Experiment gives undoped Sc2Se3 (Fddd) a band gap of 2.13 eV.
Task: estimate the r²SCAN result for Ti substituting for Sc (site 1 of 2) in Sc2Se3 (space group C2/c) (1 in 12).
Answer: theoretical largest gap near EF 0.317 eV and theoretical electronic gap between occupied and empty levels 0.288 eV